With rev-vdW-DF2, we obtain for Ni(CH3N(CH3)CH2C(CH3)O)(dmap) adsorbed on Al-terminated NiAl(100) (dmap: 1-dimethylamino-2-propoxide) (remark: close to its periodic image, so may depend on the cell's size) a Ni-O bond length within the adsorbate of 2.17 Å, a longest C-O bond length within the adsorbate of 1.50 Å, a longest C-N bond length within the adsorbate of 1.50 Å and a Ni-N bond length within the adsorbate of 2.04 Å.